Computed values

1. LaRu3Si2 (space group P6/mmm): r2SCAN meta-GGA N(E) within ~0.2 eV of E_F 0.815 states/eV per atom
2. Ca2CdSb (space group Amm2), at the lattice parameters of Ca2GaSb: DFT (PBEsol) N(E) within ~0.2 eV of E_F 0.277 states/eV per atom, average band velocity magnitude at E_F 4.602 10⁵ m/s
3. Li2PdAu (space group Fm-3m): DFT-LDA N(E) within ~0.2 eV of E_F 0.217 states/eV per atom, average band velocity magnitude at E_F 10.81 10⁵ m/s, Hill shear modulus 26.16 GPa, Young's modulus (Voigt–Reuss–Hill average) 71.77 GPa, single-crystal elastic constant C11 102.9 GPa, single-crystal elastic constant C12 88.68 GPa
4. Na6SiS (space group P-6m2): DFT (PBE) N(E) within ~0.2 eV of E_F 0.264 states/eV per atom
5. Sr2MgReO6 (space group Fm-3m): DFT (PBE) N(E) within ~0.2 eV of E_F 0.376 states/eV per atom, spin polarisation in the vicinity of the Fermi level 75.11 %, highest spin magnetic moment among all atomic sites 0.727 μ_B
6. IrPtGe2 (space group Pmn21): TPSS N(E) within ~0.2 eV of E_F 0.147 states/eV per atom
7. Ti3Hf2C2N3 (space group Imm2): DFT (PBE) N(E) within ~0.2 eV of E_F 0.349 states/eV per atom
8. V2CO2, sheet: DFT (PBEsol) N(E) within ~0.2 eV of E_F 0.768 states/eV per atom, spin polarisation in the vicinity of the Fermi level 42.46 %, highest spin magnetic moment among all atomic sites 0.337 μ_B
9. Ti (space group P6/mmm): DFT (PBEsol) N(E) within ~0.2 eV of E_F 0.968 states/eV per atom, average band velocity magnitude at E_F 2.355 10⁵ m/s
10. VSSe (space group P63mc), at the lattice parameters of MoSSe: PBE+D3(BJ) N(E) within ~0.2 eV of E_F 0.419 states/eV per atom, spin polarisation in the vicinity of the Fermi level -27.71 %, highest spin magnetic moment among all atomic sites 0.768 μ_B
11. NiCu3 (space group P-6m2): optB88-vdW N(E) within ~0.2 eV of E_F 0.487 states/eV per atom, average band velocity magnitude at E_F 5.707 10⁵ m/s
12. TaHg2 (space group Cmmm): DFT (PBEsol) N(E) within ~0.2 eV of E_F 0.432 states/eV per atom
13. W3GeSi5 (space group Fmm2), at 7.5 GPa: DFT (PBEsol) (remark: doubtful) N(E) within ~0.2 eV of E_F 0.089 states/eV per atom
14. AuIn (space group P3m1): DFT (PBE) N(E) within ~0.2 eV of E_F 0.377 states/eV per atom, average band velocity magnitude at E_F 8.989 10⁵ m/s
15. ordered Hf0.5Zr0.5WMo (space group Imm2), (001) in-plane biaxial strain of +1.5%: DFT (PBEsol) N(E) within ~0.2 eV of E_F 0.495 states/eV per atom, energy relative to the unstrained structure 7.124 meV/atom, half-trace of the in-plane stress tensor (compression negative) 4.251 GPa
16. SnPtTe4 (space group P2/m): DFT-LDA N(E) within ~0.2 eV of E_F 0.402 states/eV per atom